| compound | system | theory | remark | attacked-As Bader charge [e] | atoms-in-molecules (AIM) net charge of the leaving selenium [e] |
|---|---|---|---|---|---|
| amorphous As2Se3 | reaction As-Se + HCl → As-Cl + H-Se of one molecule with one As-Se bond, at one 2.43 Å bond picked for a low transition state and for a low product, with the attacked As bonded to 3 Se, and the leaving Se to 2 As at an angle of 88° to the bond, before the molecule comes | r²SCAN+rVV10 | a learned potential made the glass | 0.54 | -0.36 |